crystal; symmetry; case; theory; remark; lattice thermal conductivity within one 100 nm grain (a) [W/(m K)]; lattice thermal conductivity within one 100 nm grain (b) [W/(m K)]; lattice thermal conductivity within one 100 nm grain (c) [W/(m K)]
rhombohedral MnInGaS₄ (manganese indium gallium sulfide); R3m; 300 K; r2SCAN+rVV10; "metallic, and in good metals electrons carry most of the heat; the lattice part leaves out scattering by electrons, so may be too high"; 4.3; 4.3; 0.73
Ca4Se3S; P4/mmm; at 600 K; r2SCAN+rVV10; -; 4.6; 4.6; 3.1
hexagonal La₄MgSi₃O₁₃; P6₃; 300 K; r2SCAN meta-GGA; -; 1.4; 1.4; 1.5
monoclinic CrSb₂S₆; C2/m; 600 K; r2SCAN+rVV10; "metallic, and in good metals electrons carry most of the heat; the lattice part leaves out scattering by electrons, so may be too high"; 1.6; 3.9; 1.3
BaGd2Te4; Pnma; at 600 K; r2SCAN+rVV10; -; 0.47; 1.0; 0.57
orthorhombic PbGa₂O₄ (lead gallium oxide); Ama2; 300 K; r2SCAN meta-GGA; -; 1.1; 1.1; 1.0
orthorhombic Ca₂CdP₂ (calcium cadmium phosphide); Cmc2₁; 300 K; r2SCAN meta-GGA; -; 2.4; 1.2; 1.6
rhombohedral TiNb₃O₆ (titanium niobium oxide); R3̄; 600 K; r2SCAN+U; -; 3.5; 3.5; 4.1
tetragonal CeMn(AsO₄)₂; I4̄m2; 300 K; r2SCAN+U; -; 2.1; 2.1; 2.3
monoclinic Ca₃Al₂As₄ (calcium aluminum arsenide); C2/c; 600 K; r2SCAN meta-GGA; -; 0.89; 1.1; 0.85
hexagonal NiSe; -; 300 K; r2SCAN meta-GGA; -; 4.7; 4.7; 4.5
monoclinic YGeF₇; P2₁; 300 K; r2SCAN meta-GGA; -; 1.4; 2.0; 1.2
monoclinic Ca₃Zr₂SnN₆ (calcium zirconium tin nitride); C2/m; 600 K; r2SCAN meta-GGA; -; 3.6; 3.5; 2.5
trigonal BaPdMoO₆ (barium palladium molybdenum oxide); P312; 600 K; r2SCAN meta-GGA; -; 2.0; 2.0; 1.1
NaYSiO4; Pnma; at 600 K; r2SCAN meta-GGA; -; 2.2; 2.7; 2.4
hexagonal CsAs₄O₆I; P6/mmm; 600 K; r2SCAN+rVV10; -; 3.3; 3.3; 0.48